dangling bond on a Ga atom back-bonded to two As and one O, near the interface between Al2O3 and GaAs(001) terminated by Ga, 0.8 Å into the GaAs from interface 1, the upper cation-terminated (001) face of GaAs against Al2O3, total charge 0, reaction: Ga• + H2O → Ga-OH + H by HSE06 hybrid DFT (remark: one path at one site in one model; the released atom ends up bonded, not free; an end point may not be fully relaxed; the products have a lower arrangement; not checked against measurements) → ΔE_rxn 0.39 eV
silicon dangling bond back-bonded to three silicon atoms near the interface of SiO2 with Si(001) (model #3), 0.8 Å into the Si from interface 2, total charge 0, reaction: Si• + H2 → Si-H + H by RPBE (remark: one path at one site in one model; the end was held apart, and is no minimum; the same calculation in HSE06 missed its lab check) → ΔE_rxn 1.22 eV
a Si dangling bond (backed by two Si and one O) near the interface of Al2O3 on Si(001), 0.6 Å into the Si from interface 1, the upper (001) face of Si against Al2O3, total charge 0, reaction: Si• + H2O → Si-OH + H by r2SCAN meta-GGA (remark: one path at one site in one model; the released atom ends up bonded, not free; an end point may not be fully relaxed; the path dips below its start; not checked against measurements) → ΔE_rxn -0.51 eV
regular Si-O bond near the interface of SiO2 on the polar faces of GaN, 1.3 Å into the amorphous SiO2 from interface 1, the Ga face, (0001), of GaN against SiO2, total charge 0, reaction: among the atoms of Si-O + H2, a step that breaks Ga-O and H-H and forms Ga-H and O-H by HISS (remark: one path at one site in one model; not checked against measurements) → ΔE_rxn 0.07 eV
an N dangling bond (backed by two Si) near the interface of Si3N4 on the polar faces of GaN, 4.8 Å into the amorphous Si3N4 from interface 2, the N face, (000-1), of GaN against Si3N4, total charge 0, reaction: N-H + H′2 → N-H′ + HH′ by HSE06 hybrid DFT (remark: one path at one site in one model; not checked against measurements) → ΔE_rxn 0.00 eV
normal Al-O bond near the interface of a-Al2O3 on a-InGaZn4O7, 2.9 Å into the amorphous Al2O3 from interface 1, total charge 0, reaction: Al-O + H2O → Al-OH + H-O by r2SCAN meta-GGA (remark: one path at one site in one model; the bonds that change differ from those named; not checked against measurements) → ΔE_rxn 0.43 eV
normal Ga-O bond near the interface of a-Al2O3 on a-InGa3Zn2O8, 1.3 Å into the amorphous Al2O3 from interface 1, total charge 0, reaction: among the atoms of Ga-O + H2, a step that breaks H-H and forms O-H and Al-H by r2SCAN meta-GGA (remark: one path at one site in one model; not checked against measurements) → ΔE_rxn 0.94 eV
defect-free O site near the all-amorphous interface of HfO2 on InGaZnO4, 2.0 Å into the amorphous InGaZnO4 from interface 2, total charge +1, reaction: O-H → H on another O, sought towards the channel's middle by r2SCAN meta-GGA (remark: one path at one site in one model; may include a change elsewhere in the stack; not checked against measurements) → ΔE_rxn -0.44 eV